Calculated properties

Within PET-MAD-S 1.6 (machine-learned potential), monoclinic TiTa3C2 in No. 12 is found to have a shear modulus (Hill average) of 116.0 GPa, a Young's modulus (Hill average) of 296.0 GPa, a Poisson's ratio (Hill average) of 0.276, a longitudinal speed of sound in a polycrystal of 5.483 km/s, a transverse speed of sound in a polycrystal of 3.049 km/s and an elastic Debye temperature of 423.1 K. Within vdW-DF3-opt2, trigonal Pb3SeTe2 in No. 164 is found to have a formation energy of -0.45 eV/atom. Within LDA+U, Cu2MnCl4 in I-4 is found to have a largest spin moment on one atom of 4.533 μB. cubic FeCoAl4O8 in No. 216 was studied in r2SCAN (remark: not the ground state), where its density equals 4.360 g/cm³, its mean distance to the nearest neighbour equals 1.922 Å, its lattice constant a equals 8.114 Å and its mean distance from the Fe site to its 4 nearest neighbours equals 1.969 Å.